First-principles data

r²SCAN gives the Ni-F pair (Ni on Cu's site and F on Cu's site) in Cu (copper) (Fm-3m, cubic) (cell with 108 lattice sites, actual separation 2.09 Å, nominal site separation 2.53 Å, 4 mutual host neighbours) a magnetic moment of Ni of 0.16 μB and a magnetic moment of F of 0.01 μB.